| compound | space group | case | theory | density of states within about 0.2 eV of the Fermi level [states/eV per atom] |
|---|---|---|---|---|
| CoAu$_{2}$CuSn$_{4}$ | No. 156 | - | DFT-r2SCAN | 0.406 |
| Ta2NbRu2Cu | P4mm | (110) surface, 4.3 Å film | DFT-HSE06 | 0.731 |